Simulation summary

MoIrSi in F-43m, #216 was studied in r2SCAN meta-GGA, where its ΔHf equals -0.34 eV/atom.
Within PBE+U, EuFe2Pt4Ga6 in Immm, #71 is found to have a ΔHf of -0.49 eV/atom.
Within r2SCAN meta-GGA, monoclinic GaAlO3 in C2/m (remark: doubtful: it includes the strain energy of another functional's geometry) is found to have a ΔHf of -2.66 eV/atom.
Mg2Sn3O8 in P63mc, #186 was studied in r²SCAN+rVV10 (remark: doubtful: it includes the strain energy of another functional's geometry), where its ΔHf equals -2.28 eV/atom.